Calculated properties

NiPdSi (P4/nmm)
functional: DFT (r2SCAN)
bulk modulus B0: 179 GPa